First-principles data

* MnRu2Sn (Fm-3m), (110) surface, 8.7 Å film: SevenNet-0 (machine-learned potential) (remark: not the ground state) surface energy 1.78 J/m2
* ZrNbCN (No. 25), neutral Nb vacancy (V_{Nb}) (next to 4 C and 2 N), pure-element reservoirs, 32-atom supercell: DFT-LDA (remark: doubtful: it includes the strain energy of another functional's geometry) formation energy 4.75 eV
* chromium tungsten nitride CrWN2 (No. 160), (11-20) surface, 8.5 Å thin film: MACE-MPA-0 (machine-learned potential) (remark: not the ground state) surface energy 1.67 J/m2
* TaSeTe (P3m1): rVV10 volume 25.4 Å³/atom
* AgPb2ClBr4 (No. 12): r²SCAN formation energy -1.06 eV/atom
* Nb3Au (P4/mmm), (110) surface, 9.5 Å film: optB88-vdW calculated band gap 0.00 eV; vs experiment: bulk Nb3Au (A15, Pm-3n): band gap = 0 eV (a metal, no gap)
* indium aluminum phosphide In5AlP6 (No. 5), Te substitutional on P (Te_{P}) (site 3 of 3), 1/18 substitution: HSE (remark: doubtful: it includes the strain energy of another functional's geometry) substitution energy 1.32 eV
* Cu4Zn2SnGeSeS3Te4 (No. 8): GGA-PBEsol formation energy -0.25 eV/atom